Calculations on tetragonal AuPtTaMg (P4mm) with r2SCAN yield a lattice constant a of 2.908 Å, a lattice constant c of 7.850 Å, a density of 14.94 g/cm³ and a mean distance to the nearest neighbour of 2.812 Å. With PBEsol, we obtain for trigonal Ni2Co3 (P-3m1) a density of states within about 0.2 eV of the Fermi level of 1.132 states/eV per atom, a spin polarisation near the Fermi level of -71.82 %, a largest spin moment on one atom of 1.641 μB, a magnetocrystalline anisotropy (positive for an easy axis) of 0.019 meV/atom, a magnetocrystalline anisotropy per volume (positive for an easy axis) of 0.299 MJ/m³ and an orbital moment of the most magnetic element of 0.070 μB. Calculations on monoclinic SnNbS2Se2 (C2/m) (+4.5% shear deformation between [010] and [001]) with rVV10 yield a density of states within about 0.2 eV of the Fermi level of 0.415 states/eV per atom, an energy relative to the unstrained cell of 5.285 meV/atom and a shear stress of 1.574 GPa. Calculations on orthorhombic Mo13Cu3 (Amm2) (+0.75% shear deformation between [100] and [001]) with EAM (force field) yield an energy relative to the unstrained cell of 0.271 meV/atom and a shear stress of 0.758 GPa.